Calculated properties

Formula	Case	Theory	Remark	⁷¹Ga C_Q [MHz]	Quadrupolar asymmetry
low-density amorphous structure of InGaZnO4 at 4.75 grams per cubic centimetre	Ga atom (bonded to 4 O at 1.81 to 1.90 Å), pristine structure from quench run 5	r²SCAN	such values missed their lab check; a learned potential made the glass	18.8	0.33